DFT results

tetragonal Pd5HgSe (P4/mmm, #123) / MS-B86bl / calculated energy gap: 0.00 eV